Computed values

With HSE06, we obtain for the (110) surface of SrYAgSSe2 (Cmcm) (7.8 Å film) a theoretical band gap of 2.78 eV.